Simulation summary

Crystal  System  Method  Remark  Standard Gibbs energy change at 25 °C [kJ/mol]
aqueous conversion of [Cd(C4H4O6)(H2O)5] (capped trigonal prismatic, singlet, ligand bound by 1 alcohol OH and 1 carboxyl O, protonated at alcohol O and coordinated alcohol O) to [Cd(C4H4O6)(H2O)4] (capped octahedral, singlet, ligand bound by 2 alcohol OH and 1 carboxyl O, protonated at coordinated alcohol O ×2)  balanced by liquid water; ligand, in any protonation state: L-tartrate  r2SCAN-D4/SMD//B3LYP-D4 with no outer waters  not checked against measurements  -2.8
aqueous conversion of [Zn(SO3)(H2O)5] (octahedral, singlet, ligand bound by 1 O) to [Zn(SO3)(H2O)3] (square pyramidal, singlet, ligand bound by 2 O)  balanced by liquid water; ligand, in any protonation state: sulfite  PBE0-D3(BJ)/SMD//B3LYP-D4 with no outer waters  not checked against measurements  5.5
the aqueous conversion of [NbO(C6H5O2)(OH)2(H2O)] (octahedral, singlet, ligand bound by 1 phenolic O and 1 phenolic OH, protonated at coordinated phenolic O) to [Nb(C6H4O2)(OH)3(H2O)] (octahedral, singlet, ligand bound by 2 phenolic O)  balanced by liquid water; ligand, in any protonation state: catecholate  ωB97M-V/SMD//B3LYP-D4 with 12 explicit outer waters and a learned potential's vibrations  not checked against measurements; unsure by about 10 kJ/mol  6.0
aqueous conversion of [Al(C2H5O7P2)(H2O)4] (octahedral, singlet, ligand bound by 2 phosphoryl O, protonated at alcohol O and phosphoryl O) to [Al(C2H6O7P2)(OH)(H2O)4] (octahedral, singlet, ligand bound by 1 phosphoryl O, protonated at alcohol O and phosphoryl O ×2)  balanced by liquid water; ligand, in any protonation state: 1-hydroxyethane-1,1-diphosphonate  ωB97M-V/SMD//B3LYP-D4 with 12 explicit outer waters and a learned potential's vibrations  not checked against measurements; unsure by about 10 kJ/mol  34.0
aqueous conversion of [Ru(C2H7O7P2)(H2O)5]²⁺ (octahedral, doublet, ligand bound by 1 phosphoryl O, protonated at alcohol O and phosphoryl O ×3) to [Ru(C2H7O7P2)(H2O)4]²⁺ (octahedral, doublet, ligand bound by 1 alcohol OH and 1 phosphoryl O, protonated at coordinated alcohol O and phosphoryl O ×3)  balanced by liquid water; ligand, in any protonation state: 1-hydroxyethane-1,1-diphosphonate  PBE0-D3(BJ)/SMD//B3LYP-D4 with no outer waters  not checked against measurements  9.8
the aqueous conversion of [Cu(C3H4N2)(H2O)5]²⁺ (octahedral, doublet, ligand bound by 1 ring N, protonated at ring N) to [Cu(C3H4N2)(H2O)4]²⁺ (square pyramidal, doublet, ligand bound by 1 ring N, protonated at ring N)  balanced by liquid water; ligand, in any protonation state: pyrazole  LC-ωPBE-D3(BJ)/SMD//B3LYP-D4 with no outer waters  not checked against measurements  1.0
aqueous conversion of [Cu(NO2)(H2O)3] (roughly tetrahedral, singlet, ligand bound by 1 N) to [Cu(NO2)(H2O)] (linear, singlet, ligand bound by 1 N)  balanced by liquid water; ligand, in any protonation state: nitrite  PBE0-D3(BJ)/SMD//B3LYP-D4 with no outer waters  not checked against measurements  -7.9
aqueous conversion of [Y(OH)(H2O)7]²⁺ (dodecahedral, singlet) to [Y(OH)(H2O)5]²⁺ (octahedral, singlet)  reaction balanced with liquid water  ωB97M-V/SMD//B3LYP-D4 with no outer waters  not checked against measurements  7.9
aqueous conversion of [Hf(C6H4O2)(OH)2(H2O)2] (octahedral, singlet, ligand bound by 2 phenolic O) to [Hf(C6H5O2)(OH)3(H2O)2] (octahedral, singlet, ligand bound by 1 phenolic O, protonated at phenolic O)  balanced by liquid water; ligand, in any protonation state: catecholate  ωB97M-V/SMD//B3LYP-D4 with 12 explicit outer waters and a learned potential's vibrations  not checked against measurements; unsure by about 10 kJ/mol  12.0
aqueous conversion of [Co(SO4)(OH)(H2O)4]⁻ (octahedral, quartet, ligand bound by 1 sulfuryl O) to [Co(SO4)(OH)(H2O)2]⁻ (tetrahedral, quartet, ligand bound by 1 sulfuryl O)  balanced by liquid water; ligand, in any protonation state: sulfate  ωB97M-V/SMD//B3LYP-D4 with no outer waters  not checked against measurements  6.7
aqueous conversion of [CeCl(OH)(H2O)6]⁺ (dodecahedral, doublet) to [CeCl(OH)(H2O)5]⁺ (pentagonal bipyramidal, doublet)  reaction balanced with liquid water  LC-ωPBE-D3(BJ)/SMD//B3LYP-D4 with no outer waters  not checked against measurements  -1.7
aqueous conversion of [MoO(O2)2(H2O)2] (distorted pentagonal bipyramidal, singlet, ligand bound by 4 O) to [MoO(O2)2(H2O)] (pentagonal pyramidal, singlet, ligand bound by 4 O)  balanced by liquid water; ligand, in any protonation state: peroxide  PBE0-D3(BJ)/SMD//B3LYP-D4 with no outer waters  not checked against measurements  -2.2
the aqueous conversion of [WO(OH)2(H2O)3]⁺ (distorted octahedral, doublet) to [WO(OH)2(H2O)2]⁺ (square pyramidal, doublet)  balanced by liquid water  LC-ωPBE-D3(BJ)/SMD//B3LYP-D4 with no outer waters  not checked against measurements  7.9
aqueous conversion of [Fe(OH)2(H2O)4]⁺ (distorted octahedral, sextet) to [Fe(OH)2(H2O)3]⁺ (trigonal bipyramidal, sextet)  reaction balanced with liquid water  ωB97M-V/SMD//B3LYP-D4 with no outer waters  not checked against measurements  7.4
the aqueous conversion of [NbOF(OH)3(H2O)]⁻ (distorted octahedral, singlet) to [NbOF(OH)3]⁻ (trigonal bipyramidal, singlet)  balanced by liquid water  PBE0-D3(BJ)/SMD//B3LYP-D4 with no outer waters  not checked against measurements  -4.2
aqueous conversion of [Zn(C4H4O5)(H2O)5] (octahedral, singlet, ligand bound by 1 carboxyl O, protonated at alcohol O) to [Zn(C4H4O5)(H2O)3] (octahedral, singlet, ligand bound by 1 alcohol OH and 2 carboxyl O, protonated at coordinated alcohol O)  balanced by liquid water; ligand, in any protonation state: L-malate  LC-ωPBE-D3(BJ)/SMD//B3LYP-D4 with no outer waters  not checked against measurements  -19.0
aqueous conversion of [Cu(C4H5NO4)(H2O)]⁻ (T-shaped, singlet, ligand bound by 1 amine N and 1 carboxyl O) to [Cu(C4H5NO4)(H2O)2]⁻ (seesaw, singlet, ligand bound by 1 amine N and 1 carboxyl O)  balanced by liquid water; ligand, in any protonation state: L-aspartate  r2SCAN-D4/SMD//B3LYP-D4 with no outer waters  not checked against measurements  0.6
aqueous conversion of [Cu(C2O4)(OH)(H2O)2]⁻ (square pyramidal, doublet, ligand bound by 2 carboxyl O) to [Cu(C2O4)(OH)(H2O)3]⁻ (octahedral, doublet, ligand bound by 2 carboxyl O)  balanced by liquid water; ligand, in any protonation state: oxalate  ωB97M-V/SMD//B3LYP-D4 with 12 explicit outer waters and a learned potential's vibrations  not checked against measurements; unsure by about 10 kJ/mol  2.0
aqueous conversion of [Cu(C2H3N3)(H2O)5]²⁺ (octahedral, doublet, ligand bound by 1 ring N, protonated at ring N) to [Cu(C2H3N3)(H2O)3]²⁺ (square planar, doublet, ligand bound by 1 ring N, protonated at ring N)  balanced by liquid water; ligand, in any protonation state: 1,2,4-triazole  PBE0-D3(BJ)/SMD//B3LYP-D4 with no outer waters  not checked against measurements  18.6
aqueous conversion of [Ce(C2O4)(H2O)6]²⁺ (square antiprismatic, singlet, ligand bound by 2 carboxyl O) to [Ce(C2HO4)(OH)(H2O)6]²⁺ (dodecahedral, singlet, ligand bound by 1 carboxyl O, protonated at carboxyl O)  balanced by liquid water; ligand, in any protonation state: oxalate  ωB97M-V/SMD//B3LYP-D4 with no outer waters  not checked against measurements  13.5
aqueous conversion of [Si(C6H4O2)2(OH)]⁻ (trigonal bipyramidal, singlet, ligand bound by 4 phenolic O) to [Si(C6H4O2)(C6H5O2)(OH)2]⁻ (trigonal bipyramidal, singlet, ligand bound by 3 phenolic O, protonated at phenolic O)  balanced by liquid water; ligand, in any protonation state: catecholate  ωB97M-V/SMD//B3LYP-D4 with no outer waters  not checked against measurements  28.3
aqueous conversion of [Fe(C6H5O7)(H2O)3]⁻ (octahedral, quintet, ligand bound by 1 alcohol OH and 2 carboxyl O, protonated at coordinated alcohol O) to [Fe(C6H5O7)(H2O)4]⁻ (octahedral, quintet, ligand bound by 2 carboxyl O, protonated at alcohol O)  balanced by liquid water; ligand, in any protonation state: citrate  LC-ωPBE-D3(BJ)/SMD//B3LYP-D4 with no outer waters  not checked against measurements  49.5
aqueous conversion of [Ce(C5H7O2)(OH)(H2O)5]⁺ (dodecahedral, doublet, ligand bound by 2 carbonyl O) to [Ce(C5H7O2)(OH)(H2O)4]⁺ (pentagonal bipyramidal, doublet, ligand bound by 2 carbonyl O)  balanced by liquid water; ligand, in any protonation state: acetylacetonate  PBE0-D3(BJ)/SMD//B3LYP-D4 with no outer waters  not checked against measurements  -7.6
the aqueous conversion of [Ga(H2PO4)2(H2O)4]⁺ (octahedral, singlet, ligand bound by 2 phosphoryl O, protonated at phosphoryl O ×4) to [Ga(H2PO4)(H3PO4)(OH)(H2O)3]⁺ (octahedral, singlet, ligand bound by 2 phosphoryl O, protonated at phosphoryl O ×5)  balanced by liquid water; ligand, in any protonation state: phosphate  PBE0-D3(BJ)/SMD//B3LYP-D4 with no outer waters  not checked against measurements  2.7
aqueous conversion of [GeCl(H2O)2]⁺ (trigonal pyramidal, singlet) to [GeCl(H2O)3]⁺ (seesaw, singlet)  reaction balanced with liquid water  ωB97M-V/SMD//B3LYP-D4 with no outer waters  not checked against measurements  4.4
aqueous conversion of [Co(C2H8N2)(OH)(H2O)2]⁺ (trigonal bipyramidal, quartet, ligand bound by 2 amine N) to [Co(C2H8N2)(OH)(H2O)]⁺ (tetrahedral, quartet, ligand bound by 2 amine N)  balanced by liquid water; ligand, in any protonation state: ethylenediamine  LC-ωPBE-D3(BJ)/SMD//B3LYP-D4 with no outer waters  not checked against measurements  -3.7
aqueous conversion of [Si(C2O4)(OH)4]²⁻ (octahedral, singlet, ligand bound by 2 carboxyl O) to [SiO(C2O4)(OH)2]²⁻ (tetrahedral, singlet, ligand bound by 1 carboxyl O)  balanced by liquid water; ligand, in any protonation state: oxalate  ωB97M-V/SMD//B3LYP-D4 with no outer waters  not checked against measurements  12.6
aqueous conversion of [CoCl(OH)(H2O)4]⁺ (octahedral, singlet) to [CoCl(OH)(H2O)3]⁺ (trigonal bipyramidal, quintet)  reaction balanced with liquid water  LC-ωPBE-D3(BJ)/SMD//B3LYP-D4 with no outer waters  not checked against measurements; a closed shell was kept, though an open one is lower; a species may have a lower form  6.5
the aqueous conversion of [Co(C2H7O7P2)(H2O)4]⁺ (octahedral, quartet, ligand bound by 2 phosphoryl O, protonated at alcohol O and phosphoryl O ×3) to [Co(C2H7O7P2)(H2O)5]⁺ (octahedral, quartet, ligand bound by 1 phosphoryl O, protonated at alcohol O and phosphoryl O ×3)  balanced by liquid water; ligand, in any protonation state: 1-hydroxyethane-1,1-diphosphonate  PBE0-D3(BJ)/SMD//B3LYP-D4 with no outer waters  not checked against measurements  0.5
aqueous conversion of [RuO3(OH)(H2O)] (trigonal bipyramidal, doublet) to [RuO3(OH)] (tetrahedral, doublet)  reaction balanced with liquid water  LC-ωPBE-D3(BJ)/SMD//B3LYP-D4 with no outer waters  not checked against measurements  -7.1
the aqueous conversion of [InCl2(OH)(H2O)3] (octahedral, singlet) to [InCl2(OH)(H2O)2] (trigonal bipyramidal, singlet)  balanced by liquid water  PBE0-D3(BJ)/SMD//B3LYP-D4 with no outer waters  not checked against measurements  -5.8
the aqueous conversion of [WO2(C6H5O)(OH)(H2O)2] (distorted octahedral, singlet, ligand bound by 1 phenolic O) to [WO2(C6H5O)(OH)(H2O)] (trigonal bipyramidal, singlet, ligand bound by 1 phenolic O)  balanced by liquid water; ligand, in any protonation state: phenolate  ωB97M-V/SMD//B3LYP-D4 with no outer waters  not checked against measurements  4.1